- PtV3Zr2 in P6_3/mmc, (10-10) surface, 4.4 Å film: WC (remark: doubtful: it includes the strain energy of another functional's geometry) γ_surf 2.6 J m⁻²
- Cu7Rh3 in C2/m, (110) surface, 14.1 Å film: PET-OMat-S (machine-learned potential) γ_surf 1.9 J m⁻²